Computed values

Compound; Space group; System; Functional; Remark; Result
RhLa₄; I4₁/amd, No. 141; calcium substituting for lanthanum (CaLa), on 1 of 24 sublattice sites; DFT-HSE06; -; density of states within about 0.4 eV of the Fermi energy 0.924 states/eV per atom
PtTiTe₄; P-3m1, No. 164; neutral missing tellurium atom (VTe) (next to 3 Pt), 24-atom supercell, elemental reference states; r2SCAN+SOC; doubtful: it includes the strain energy of another functional's geometry; formation enthalpy 1.58 eV
cubic spinel Cr₂CuO₄; -; neutral interstitial hydrogen atom (Hᵢ), 28 atoms per supercell; DFT-HSE06; doubtful; "net spin magnetisation per cell 21 Bohr magnetons; highest spin moment of any atom 2.871 Bohr magnetons"
PdSi₇O₁₆; P1, No. 1; intermediate pair configuration; HSEsol; doubtful: it includes the strain energy of another functional's geometry; pair interaction energy (negative = attractive) 0.052 eV
PdTi₅; Cmmm, No. 65; tungsten substituting for titanium (WTi) (site 3 of 3), dopant: W, 2.22%; DFT (LDA); -; density of states within about 0.4 eV of the Fermi energy 1.453 states/eV per atom
rock-salt GaN; Fm-3m; Eu substituting for Ga, 1 in 27; DFT-PBEsol; -; "net spin magnetisation per cell 6 Bohr magnetons; highest spin moment of any atom 6.044 Bohr magnetons"
GeSiO₄; P2₁/c, No. 14; -; DFT-r2SCAN; -; "lattice parameter a 5.104 Å; b 4.309 Å; lattice parameter c 5.104 Å; crystallographic density D_x 5.335 g/cm3; mean nearest-neighbour distance 1.783 Å; angle β between the conventional lattice vectors a and c 114.0 °"
AlPt₃; I4/mcm, No. 140; germanium substituting for platinum (GePt) (site 1 of 2), dopant: Ge, 4.17%; DFT-r2SCAN; doubtful: the cell's symmetry or starting geometry may have kept it from a lower structure; "lattice parameter a 5.527 Å; lattice parameter c 7.705 Å; average distance from the dopant site to its 12 nearest neighbors 2.749 Å; atomic volume change ΔΩ/Ω_0 -0.286 %"